Formula & Symmetry & Functional & Result \\
\hline
InCo$_{2}$Sc$_{8}$ & Imm2 & DFT (r2SCAN) & single-crystal elastic constant C11 120 GPa; single-crystal elastic constant C12 41.4 GPa; single-crystal elastic constant C13 46.8 GPa; single-crystal elastic constant C22 118 GPa; single-crystal elastic constant C23 46.6 GPa; single-crystal elastic constant C33 112 GPa \\
ZrCrSr$_{2}$O$_{6}$ & I4/m & r2SCAN+U & electric field gradient V$_{zz}$ at Sr -1.94 ×10²¹ V/m²; electric field gradient asymmetry η at the strontium nucleus 0.00; unsigned quadrupole coupling constant (QCC) of Sr 14.3 MHz; highest Sr NQR frequency 2.39 MHz; electric field gradient V$_{zz}$ at Cr -8.46 ×10²¹ V/m²; electric field gradient asymmetry η at the chromium nucleus 0.00 \\